First-principles data

Crystal  Case  Theory  Remark  Result
amorphous SiO$_{2}$ surface with an OH density of 4.1 nm⁻²  reaction O-H* + Ru(tmm)(CO)3 → O-Ru(CO)3(tmm·H)* (Ru(tmm)(CO)3 = tricarbonyl(trimethylenemethane)ruthenium) at a full inhibitor layer of (dimethylamino)dimethyl(3,3,3-trifluoropropyl)silane (bound by SiMe2(C2H4CF3)(NMe2) + H* → SiC5H10F3* + C2H7N; 2.1 per nm²), 1.45 nm² cell  ωB97M-V//r2SCAN+rVV10  not checked against measurements; from a constrained structure, not a true saddle; one patch of a glass that a learned potential made; the slab has a lower form  transition-state energy (relative to the separated reactants) 0.87 eV; activation barrier (from the adsorbed state) 1.51 eV; shift of the transition-state energy by the inhibitor (inhibited less uninhibited surface, each at its best site) 0.74 eV
bare tungsten(110)  reaction Mo(NMe2)4 → C8H23MoN4* + H* (by C-H scission; Mo(NMe2)4 = tetrakis(dimethylamido)molybdenum) at a full inhibitor layer of butanethiol (bound by BuSH → C4H9S* + ½ H2; 6.1 per nm²), less one molecule per cell,, 1.48 nm² cell, gas at 10 Pa  transition-state theory on rev-vdW-DF2//r2SCAN+rVV10  not checked against measurements; from a constrained structure, not a true saddle; the reference layer relaxed to a lower form; with estimated vibrations  Arrhenius activation energy of the reaction from the adsorbed state (250 °C) 4.36 eV; log10 of the rate constant of the reaction from the adsorbed state in s⁻¹ (250 °C) -33.4; log10 of the reaction probability per collision (250 °C) -48.3
amorphous MoO$_{3}$ with 4.1 OH/nm² (model of the native oxide on Mo)  reaction Ru(EtCp)2 → C14H17Ru* + H* (by C-H scission; Ru(EtCp)2 = bis(ethylcyclopentadienyl)ruthenium) at a full inhibitor layer of butanethiol (bound by BuSH + OH* → C4H9S* + H2O; 4.1 per nm²), 1.46 nm² cell, gas at 10 Pa  transition-state theory on HSE06-D3(BJ)//r2SCAN+rVV10  not checked against measurements; a higher saddle may lie on the way; a surface atom is drawn up, over an unknown barrier; from a constrained structure, not a true saddle; its electronic state is in doubt; one patch of a glass that a learned potential made; with estimated vibrations  Arrhenius activation energy of the reaction from the adsorbed state (250 °C) 2.20 eV; log10 of the rate constant of the reaction from the adsorbed state in s⁻¹ (250 °C) -7.6; log10 of the reverse rate constant in s⁻¹ (250 °C) 4.6; log10 of the forward rate per site in s⁻¹, ignoring the reverse reaction (250 °C) -13.7
H/Si$_{0.5}$Ge$_{0.5}$(100)-(2×1) (two H per dimer, one on each atom)  MoCl5 adsorbed, 1.22 nm² cell  optB88-vdW//r2SCAN+rVV10  not checked against measurements; one random arrangement of the alloy  molecular adsorption energy (negative if bound) -0.99 eV
Ru(0001), with a full layer of H in fcc hollows  reaction Hf(NEtMe)4 → C12H31HfN4* + H* (by C-H scission; Hf(NEtMe)4 = tetrakis(ethylmethylamido)hafnium), 1.01 nm² cell, gas at 10 Pa  transition-state theory on rev-vdW-DF2//r2SCAN+rVV10  this method missed its lab check on sticking probabilities; another reaction may be faster; assumes that the H is carried off; crowded by its periodic images  log10 of the net rate per site in s⁻¹, ignoring competing reactions (150 °C) -3.2; log10 of the net rate per site in s⁻¹, ignoring competing reactions (250 °C) -3.2; log10 of the net rate per site in s⁻¹, ignoring competing reactions (350 °C) -3.2; log10 of the net rate per site in s⁻¹, ignoring competing reactions (450 °C) -3.1
bare TiN(100)  reaction MoCl5 → MoCl4* + Cl* at a full inhibitor layer of butanoic acid (bound by nPrCOOH → C4H7O2* + ½ H2; 5.6 per nm²), 1.78 nm² cell  r2SCAN+rVV10  not checked against measurements; an unconfirmed saddle  transition-state energy (relative to the separated reactants) 0.50 eV; shift of the transition-state energy by the inhibitor (inhibited less uninhibited surface, each at its best site) 6.13 eV
bare Co(0001)  reaction Ru(chd)(CO)3 → Ru(CO)3* + chd* (Ru(chd)(CO)3 = tricarbonyl(1,3-cyclohexadiene)ruthenium), 0.84 nm² cell, gas at 10 Pa  transition-state theory on rev-vdW-DF2//r2SCAN+rVV10  this method missed its lab check on sticking probabilities; from a constrained structure, not a true saddle; with estimated vibrations  log10 of the rate constant of the reaction from the adsorbed state in s⁻¹ (250 °C) 3.5
amorphous Si3N4 with 4.3 NH2 and 4.3 NH per nm²  reaction N-H* + Mn(iPr-amd)2 → N-Mn(iPr-amd)* + HiPr-amd (Mn(iPr-amd)2 = bis(N,N'-diisopropylacetamidinato)manganese), 2.33 nm² cell, gas at 10 Pa  transition-state theory on r2SCAN+rVV10  this method missed its lab check on sticking probabilities; a higher saddle may lie on the way; its edge-sharing tetrahedra may be unusually reactive; one patch of a glass that a learned potential made; the adsorbed molecule has a nearly broken bond; the slab has a lower form  log10 of the net rate per site in s⁻¹, ignoring competing reactions (150 °C) 2.9; log10 of the net rate per site in s⁻¹, ignoring competing reactions (250 °C) 2.8; log10 of the net rate per site in s⁻¹, ignoring competing reactions (350 °C) 2.7; log10 of the net rate per site in s⁻¹, ignoring competing reactions (450 °C) 2.6